Simulation summary

LAK on r2SCAN geometries gives an O atom (neighbours Ga at 1.78 Å (which has 4 O), Zn at 1.91 Å (4 O), Zn at 2.03 Å (3 O); 2.67 Å from the defect) at an O vacancy holding one H (charge -1; as H on metal; the missing O was bonded to 1 In, 1 Ga and 2 Zn; nearest metals Zn at 1.8 Å, In at 2.0 Å, Ga at 2.2 Å, Zn at 2.3 Å and In at 3.4 Å) in amorphous phase of InGaZnO₄ (270 K/ps quench) (remark: such values missed their lab check; a learned potential made the glass; it may ionize in a larger cell; metals trap two of the electrons, and in HSE06 such forms are almost never as stable as charge +1; includes a lasting rearrangement of the glass) an electric quadrupole coupling constant C_Q of the O-17 nucleus of -4.51 MHz and an electric field gradient asymmetry parameter of 0.58.